Simulation summary

At the r2SCAN level, a Ba dopant on an In site in zinc-blende InP in No. 216 (charge state -1) (remark: its structure depends on the supercell's size) shows a d_Ba–P (4 nearest P) of 2.97 Å.